DFT results

In₃AuP₄ (No. 47) by SCAN (remark: doubtful: it includes the strain energy of another functional's geometry) → E_f 0.28 eV/atom
Janus SnSSe (P3m1) by DFT-LDA (remark: doubtful: it includes the strain energy of another functional's geometry) → E_f -0.39 eV/atom
GaAlBN₃ (No. 20) by WC → me* 0.37 m₀
Al₂AsP (No. 156) by GGA-PBEsol → calculated min. direct gap 1.778 eV
MnFePtNi (No. 47) by GGA-PBEsol → E_f -0.17 eV/atom
ReMoO₆, nanosheet by DFT-LDA → total density of states (TDOS) at EF 0.200 states/eV per atom
Mo5W3 (Im-3m) by EAM (force field) → atomic volume 15.8 Å³ per atom
NiZnSn₈ (No. 21), +1.5% biaxial strain in the (100) plane, other dimensions held by DFT-LDA → DOS within ~0.2 eV of EF 0.502 states/eV per atom